DFT results

According to r2SCAN+rVV10, KSr2NpCl8 [Pmmm] has an effective density of valence states at 300 K of 5.4e+20 per cm³, a distance to the next valence band of its spin of 0.09 eV and a distance to the valence top of the other spin of 1.55 eV. According to r2SCAN+U, monoclinic LiMoP2O7 [P2_1, No. 4] has an effective density of valence states at 300 K of 1.1e+21 per cm³, a distance to the next valence band of its spin of 0.00 eV and a distance to the valence top of the other spin of 1.55 eV. According to r2SCAN+rVV10, monoclinic C14H14MnN2O5S2 [C2/c, No. 15] has an effective density of valence states at 300 K of 1.6e+21 per cm³, a distance to the next valence band of its spin of 0.00 eV and a distance to the valence top of the other spin of 1.55 eV. According to r2SCAN+U, orthorhombic FrNiCoF6 [Imma, No. 74] has an effective density of valence states at 300 K of 6.2e+19 per cm³, a distance to the next valence band of its spin of 0.55 eV and a distance to the valence top of the other spin of 0.13 eV. At the r2SCAN+U level, RbLiUCl6 [P-31c] shows an effective density of valence states at 300 K of 1.6e+21 per cm³, a distance to the next valence band of its spin of 0.00 eV and a distance to the valence top of the other spin of 1.53 eV. At the r2SCAN+rVV10 level, TiVSe2I2 [Imm2] shows an effective density of valence states at 300 K of 2.7e+20 per cm³, a distance to the next valence band of its spin of 0.22 eV and a distance to the valence top of the other spin of 0.78 eV. At the r2SCAN+U level, monoclinic Sr2FePuO6 [P2_1/c, No. 14] shows an effective density of valence states at 300 K of 7.7e+19 per cm³, a distance to the next valence band of its spin of 0.01 eV and a distance to the valence top of the other spin of 1.32 eV. According to r²SCAN, orthorhombic YVS3 [Pnma, No. 62] has an effective density of valence states at 300 K of 3.9e+20 per cm³, a distance to the next valence band of its spin of 0.00 eV and a distance to the valence top of the other spin of 0.50 eV. According to r2SCAN+U, orthorhombic RbZnMoF6 [Imma, No. 74] has an effective density of valence states at 300 K of 2.7e+20 per cm³, a distance to the next valence band of its spin of 0.09 eV and a distance to the valence top of the other spin of 1.39 eV. At the r²SCAN level, GaCr3Se5 [C2/m] shows an effective density of valence states at 300 K of 2.7e+19 per cm³, a distance to the next valence band of its spin of 0.28 eV and a distance to the valence top of the other spin of 0.49 eV. At the r²SCAN level, NaNpTiO5 [C2/c] shows an effective density of valence states at 300 K of 4.6e+20 per cm³, a distance to the next valence band of its spin of 0.00 eV and a distance to the valence top of the other spin of 1.87 eV. At the r2SCAN+U level, monoclinic Ca2CoNb2O8 [C2/c, No. 15] shows an effective density of valence states at 300 K of 2.2e+20 per cm³, a distance to the next valence band of its spin of 0.13 eV and a distance to the valence top of the other spin of 0.20 eV. According to r2SCAN+U, MgFe2PaO6 [R3] has an effective density of valence states at 300 K of 1e+21 per cm³, a distance to the next valence band of its spin of 1.50 eV and a distance to the valence top of the other spin of 0.96 eV. According to r2SCAN+rVV10, C10H22Cl2CuN2O8S2 [P-1] has an effective density of valence states at 300 K of 1.8e+20 per cm³, a distance to the next valence band of its spin of 1.63 eV and a distance to the valence top of the other spin of 1.38 eV. According to r²SCAN, Cs2NaFe(CN)6 [P21/c] has an effective density of valence states at 300 K of 5.7e+20 per cm³, a distance to the next valence band of its spin of 0.00 eV and a distance to the valence top of the other spin of 0.60 eV. At the r2SCAN+U level, triclinic La2MnFeO6 [P-1, No. 2] shows an effective density of valence states at 300 K of 2.5e+20 per cm³, a distance to the next valence band of its spin of 2.00 eV and a distance to the valence top of the other spin of 0.64 eV. According to r²SCAN, rhombohedral CuAuF6 [R-3, No. 148] has an effective density of valence states at 300 K of 5.7e+19 per cm³, a distance to the next valence band of its spin of 0.09 eV and a distance to the valence top of the other spin of 1.21 eV. According to r2SCAN+U, double perovskite Nd2CoMnO6 has an effective density of valence states at 300 K of 1e+20 per cm³, a distance to the next valence band of its spin of 0.00 eV and a distance to the valence top of the other spin of 0.04 eV. At the r2SCAN+rVV10 level, rhombohedral PbPuCl6 [R-3, No. 148] shows an effective density of valence states at 300 K of 2.3e+19 per cm³, a distance to the next valence band of its spin of 0.47 eV and a distance to the valence top of the other spin of 0.49 eV. According to r2SCAN+U, CaNiMnO(PO4)2 [Pnma] has an effective density of valence states at 300 K of 6.4e+20 per cm³, a distance to the next valence band of its spin of 0.00 eV and a distance to the valence top of the other spin of 0.12 eV. At the r2SCAN+rVV10 level, tetragonal ordered GdOI0.5Br0.5 [P4mm, No. 99] shows an effective density of valence states at 300 K of 1.4e+20 per cm³, a distance to the next valence band of its spin of 0.49 eV and a distance to the valence top of the other spin of 0.09 eV. According to r²SCAN, tetragonal Zn3Al2Cr12Se24 [I-4m2, No. 119] has an effective density of valence states at 300 K of 3.6e+20 per cm³, a distance to the next valence band of its spin of 0.00 eV and a distance to the valence top of the other spin of 0.15 eV. According to r²SCAN, tetragonal Li6CuO4 [P4_2/nmc, No. 137] has an effective density of valence states at 300 K of 1.2e+21 per cm³, a distance to the next valence band of its spin of 0.00 eV and a distance to the valence top of the other spin of 0.36 eV. At the r2SCAN+U level, tetragonal K2NiWO2(PO4)2 [P4_12_12, No. 92] shows an effective density of valence states at 300 K of 4.6e+20 per cm³, a distance to the next valence band of its spin of 0.00 eV and a distance to the valence top of the other spin of 0.07 eV.